{"formula": "zincblende SiGe", "case": "complex formed by a Si vacancy defect and F at an interstitial site (Vac_Si–Fᵢ), chemically ordered alloy, total spin moment of 0 μ_B in the +1 charge state and 1 μ_B in the 0 charge state", "xc": "DFT (r2SCAN)", "remark": "the same atoms are lower as another defect; such barriers missed their lab check, and real ones can be far lower", "electron capture barrier from Marcus theory (initial charge state +1) [eV]": 0.62, "hole capture barrier E_b (classical, CCD, initial charge state q = 0) [eV]": 0.00, "hole capture barrier from Marcus theory (initial charge state 0) [eV]": 0.00}
{"formula": "amorphous SiO₂ with 4.1×10¹⁴ OH/cm²", "case": "butylsilane adsorbed, 1.45 nm² supercell", "xc": "r2SCAN+rVV10", "remark": "one patch of a glass that a learned potential made; the slab has a lower form", "change in the cell's dipole moment on adsorption (positive if its positive end points outward) [e Å]": -0.02, "shift in the adsorption energy due to zero-point vibrations [eV]": 0.03, "entropy change on adsorption (harmonic approximation, 250 °C, 1 bar) [J/(mol K)]": -175}
{"formula": "one C atom on suspended graphene with a hexagonal hexavacancy whose 6 edge carbons are substituted with N", "xc": "r2SCAN+rVV10", "remark": "not checked against measurements; roughly relaxed, and needn't be a minimum or a saddle", "energy relative to the free atom (held at the neck of the widest channel) [eV]": -0.67}
{"formula": "reaction Co(CO)3(NO)(g) + SiHCl3(g) + 7/2 H2(g) → CoSi(s) + 3 CO(g) + 3 HCl(g) + NH3(g) + H2O(g)", "xc": "r2SCAN+rVV10//rev-vdW-DF2", "remark": "this method missed its lab check, putting depositions too far uphill", "E_elec(products) − E_elec(reactants) [eV]": 0.50, "Gibbs free energy of reaction at 200 °C and 1 bar partial pressure of each gas [eV]": -1.02, "Gibbs free energy of reaction at 300 °C and 1 bar partial pressure of each gas [eV]": -1.39, "Gibbs free energy of reaction at 400 °C and 1 bar partial pressure of each gas [eV]": -1.75}
{"formula": "cubic Au", "sg": "Fm3̄m", "case": "jump of one solute Sn atom into a neighboring Au vacancy, jump vector (0, 0.5, 0.5) in fractional coordinates, jump length 2.92 Å", "xc": "r2SCAN + a wind-force scattering model", "remark": "this method missed its lab check", "wind effective valence times resistivity, K, with the current parallel to the atomic jump (negative sign for a wind force along the electron flow) [μΩ·cm]": -291}
{"formula": "splitting of chemisorbed SiBrI₂ into adsorbed SiI₂ and a bromine adatom on Si-terminated MoSi₂(112) with the tetragonal structure", "xc": "optB88-vdW//rev-vdW-DF2", "remark": "not checked against measurements; a pose with a barely broken bond is lower", "reaction energy for separately adsorbed reactants and products [eV]": -0.39}
{"formula": "aqueous-phase reaction of H₂F₃⁻ with Si(SiH₃)(OH)₂-SiH₃ (Si cluster model) that breaks the Si-Si bond", "case": "3 added explicit waters, c(etchant) = 1 mol/L, along the associative path", "xc": "LC-ωPBE-D3(BJ)/SMD//B3LYP-D4", "remark": "this method missed its lab check", "G(reactant complex) − G(separated reactants) at 25 °C [kJ mol⁻¹]": 16.6, "first transition-state Gibbs energy referenced to infinitely separated reactants (silicon–fluorine bond formation and 3 hydrogen transfers, 25 °C) [kJ mol⁻¹]": 51.6, "Gibbs free energy of the intermediate (adduct) relative to the separated reactants at 25 °C [kJ mol⁻¹]": 36.9, "free energy of the second transition state (Si–Si bond breaking, 4 hydrogen transfers) with respect to the isolated reactants at 25 °C [kJ mol⁻¹]": 72.3, "Gibbs free energy change from the separated reactants to the product complex at 25 °C [kJ mol⁻¹]": -100.7}
{"formula": "wurtzite GaN", "sg": "P63mc", "case": "Cl on N's site, with the pure elements as reservoirs", "xc": "rev-vdW-DF2 with HSE06 band edges", "remark": "not converged with the cell's size; not checked against measurements", "formation energy for E_F in the middle of the band gap [eV]": 1.42, "lowest-formation-energy charge state at midgap [e]": 2}
{"formula": "CH₃CHNHCH₃ adsorbed on the Ru (101̄5) facet", "xc": "rev-vdW-DF2", "shortest interfacial C–Ru bond, adsorbate C to surface Ru [angstrom]": 2.12, "shortest interfacial N–Ru bond, adsorbate N to surface Ru [angstrom]": 2.15, "length of the C–C bond in the adsorbed state [angstrom]": 1.52, "length of the C–N bond in the adsorbed state [angstrom]": 1.48}
{"formula": "C₂H₅_ads → C₂H₄_ads + H_ads on aluminum-terminated Al₃Ta(110)", "xc": "optB88-vdW//rev-vdW-DF2", "remark": "the same calculation in rev-vdW-DF2 missed its lab check", "transition-state energy relative to the adsorbed reactant [eV]": 1.27}
{"formula": "substrate-free Hf₀.₅Zr₀.₅O₂ film 5 cation layers thick, cut parallel to the (101) plane of the tetragonal P42/nmc crystal", "case": "indices in the a, b, c = 3.6, 3.6, 5.2 Å setting, Hf/Zr alternating plane by plane, after adsorption of 3 HCl per side per 45 Å² cell", "xc": "LDA on r2SCAN+rVV10 geometries", "remark": "not checked against measurements; it may have no barrier to the lower form; sensitive to the arrangement of H; only metastable", "absolute vacuum-level difference between the two surfaces [eV]": 0.34}
{"formula": "Cu_4 on bare Si(100)-p(2×2) featuring buckled surface dimers, no passivation", "case": "lowest total energy among the structures sampled, no cluster-surface reaction", "xc": "r2SCAN+rVV10", "remark": "this method missed its lab check; may include a change of the surface itself; an atom lies within the surface", "adatom detachment energy (one atom, final state an isolated adatom) [eV]": 0.49}
{"formula": "amorphous InGaZnO₄ with a low mass density of 5.24 g cm⁻³", "case": "O atom (bonded to 2 In, 1 Ga and 1 Zn; 3.28 Å from the defect) at an O vacancy holding one H (charge +1; as H on metal; the missing O was bonded to 2 In and 1 Ga; nearest metals In at 2.0 Å, Ga at 2.0 Å, In at 2.1 Å, Ga at 3.0 Å and In at 3.5 Å)", "xc": "HSE06 on r2SCAN geometries", "remark": "such values missed their lab check; a learned potential made the glass", "¹⁷O quadrupolar coupling constant C_Q [MHz]": -2.15}
{"formula": "amorphous In-Zn-O with In:Zn = 1:5", "case": "H atom (of a hydroxyl; nearest O at 0.968 and 2.65 Å; its O has Zn at 1.98 Å (which has 4 O), Zn at 2.00 Å (4 O), Zn at 2.13 Å (4 O)) at interstitial H (charge +1; as a hydroxyl; nearest metals Zn at 2.5 Å, Zn at 2.5 Å, Zn at 2.6 Å, Zn at 2.7 Å and Zn at 2.8 Å)", "xc": "DFT (r2SCAN)", "remark": "such values missed their lab check, which had only other elements; a learned potential made the glass; includes a lasting rearrangement of the glass", "C_Q(²H) [MHz]": 0.299, "electric-field-gradient (EFG) asymmetry η": 0.01}
{"formula": "gas-phase reaction Mo(NtBu)2(NMe2)2 + H2 → Mo(NtBu)2H(NMe2) + HNMe2", "xc": "ωB97M(2)//PBE0-D3(BJ)", "remark": "not checked against measurements", "enthalpy of activation at 298 K (one step, relative to separated reactants) [kJ mol⁻¹]": 119.3}
{"formula": "orthorhombic PbZn₅La₂", "sg": "Cmcm", "case": "geometry optimized at the r²SCAN level, axis convention a < c < b", "xc": "PBEsol + Boltzmann transport with a constant mean free path", "remark": "the same calculation in r2SCAN missed its lab check; so anisotropic that a polycrystal's value can lie far from the mean", "apparent charge-carrier density from the modulus of the mean Hall constant at 295 K [×10²² cm⁻³]": 4.45, "μ_H/λ at 295 K (mean free path λ in nm) [cm²/(V s)]": 0.533}
{"formula": "initially bare β-Si3N4(10-10), after replacing 2 N by 3 O at 2.3 places per nm²", "case": "reaction 2 N(surface) + 3 H2O(g) → 3 O(surface) + 2 NH3(g), 1.32 nm² cell", "xc": "HSE06//r2SCAN+rVV10", "remark": "not checked against measurements; a rebuilt layer, which a real surface needn't reach", "mean ΔE_rxn from zero up to this coverage [eV]": -6.94, "average reaction energy from 1.5 per nm² to this coverage [eV]": -6.53}
{"formula": "non-polar orthorhombic (Pbcn) HfO2 with Ce on 12.5% of the cation sites, with the dopants clustered on neighbouring sites", "case": "stress-free, Hf28Ce4O64 cell", "xc": "r2SCAN+rVV10", "remark": "not checked against measurements", "total energy relative to the ferroelectric orthorhombic phase (Pca21) [meV per formula unit]": 62.1}
{"formula": "Si dangling bond (backed by two Ge and one Si) with As in place of the Si near the interface of HfO2/SiO2 on Si0.75Ge0.25(001) strained to Si", "case": "0.6 Å deep in Si₀.₇₅Ge₀.₂₅ from interface 4, the bottom (001) face of Si₀.₇₅Ge₀.₂₅ in contact with SiO₂", "xc": "hybrid DFT (HSE06)", "remark": "one site in one model; not checked against measurements", "passivation reaction energy (negative if exothermic) exchanging atoms with grey As and Si (Fermi level at mid-gap of Si0.75Ge0.25) [eV]": -1.52}
{"formula": "regular O site near the interface between amorphous InGaZn₄O₇ and amorphous HfO₂ on top of it", "case": "0.1 Å into the amorphous InGaZn4O7 from interface 2, total charge +1, reaction: O-H → H on another O, sought towards the channel's middle", "xc": "DFT (r2SCAN)", "remark": "one path at one site in one model; not checked against measurements", "forward reaction barrier [eV]": 0.51, "reverse reaction barrier [eV]": 0.53, "energy change of the reaction (products minus reactants) [eV]": -0.02}
{"formula": "amorphous Al₂O₃ with 7.2×10¹⁴ OH/cm²", "case": "H2 adsorbed on a full inhibitor layer of CF3COOH (bound by CF3COOH + OH* → C2O2F3* + H2O; 3.6 per nm²), 1.11 nm² supercell", "xc": "optB88-vdW//r2SCAN+rVV10", "remark": "r2SCAN+rVV10 missed its lab check on layers' densities and losses; one patch of a glass that a learned potential made; the slab has a lower form", "adsorption energy of the intact molecule, negative when bound [eV]": -0.15}
{"formula": "an interstitial O2 molecule in amorphous In-Ga-Zn oxide (In:Ga:Zn = 10:1:1)", "case": "charge -2, as a peroxide ion, with O bonded to In at 2.20 Å, In at 2.39 Å, In at 2.45 Å, and O bonded to In at 2.24 Å, In at 2.38 Å, In at 2.65 Å", "xc": "DFT (r2SCAN)", "remark": "a learned potential made the glass", "length of the O-O bond [angstrom]": 1.500, "highest harmonic vibrational frequency of the defect atoms (host fixed) [1/cm]": 820, "Bader charge averaged over those O atoms [e]": -0.74}
{"formula": "Si-site-doped SiGe (F-43m) with 2.2×10²⁰ Al atoms per cm³ (0.926% of that sublattice)", "case": "ordered alloy, periodically repeated neutral dopants, lattice constants fixed at the undoped r2SCAN values, no SOC", "xc": "DFT (r2SCAN)", "remark": "not checked against measurements", "energy of the L valley above the CBM (undoped) [eV]": 0.421, "shift of the L-point conduction band valley relative to E_C after doping [eV]": 0.004}
{"formula": "As-site-doped GaAs (F-43m) with 6.9×10²⁰ Bi atoms per cm³ (3.12% of that sublattice)", "case": "periodic dopants in the neutral charge state, lattice vectors of the r2SCAN-relaxed undoped host, spin-orbit effects omitted", "xc": "LAK on r2SCAN geometries", "remark": "not checked against measurements", "free carriers per dopant in the host bands": 0.00}